First-principles data

Cs2Hg3I8 (Cm, #8) by r²SCAN+rVV10 => K0 10 GPa
Li2LaNb2O7 (I4/mmm, #139) by r2SCAN => K0 110 GPa
Ti5TaC6 (C2/m, #12) by r2SCAN => K0 276 GPa
Hf2NbIn (P4/mmm) by r2SCAN => K0 115 GPa
Ag2MnSnS4 (Pmn2_1, #31) by r2SCAN => K0 56 GPa
Th2Zn17-type Y2Fe17 by r2SCAN => K0 136 GPa
La2NiZn (P2_1/m, #11) by r2SCAN => K0 37 GPa
Zn(N3)2 (C2, #5) by r²SCAN+rVV10 => K0 25 GPa
ScZr2Ga2 (P4/mbm, #127) by r2SCAN => K0 106 GPa
PrAgSb2 (P4/nmm, #129) by r2SCAN => K0 68 GPa
MgIr6Al5 (Immm, #71) by r2SCAN => K0 237 GPa
ScPt2In2 (Pmmn, #59) by r2SCAN => K0 119 GPa